HSE12 gives MgSe (R3m) (+1.6% [1$\bar{1}$00] uniaxial strain) a calculated band gap of 3.90 eV. As measured, unstrained MgSe (zinc blende, F-43m) has a band gap of 4.05 eV (300 K).